Simulation summary

We ran HSE06 on r²SCAN+rVV10 geometries on a freestanding HfO₂ membrane with (110) faces and 5 cation layers, derived from the tetragonal P42/nmc polymorph (hkl relative to a 3.6 Å × 3.6 Å × 5.2 Å cell, unpassivated, symmetry enforced) (remark: not checked against measurements) and found that its parent bulk phase energy with the monoclinic (P21/c) bulk set to zero is 154.7 meV per cation.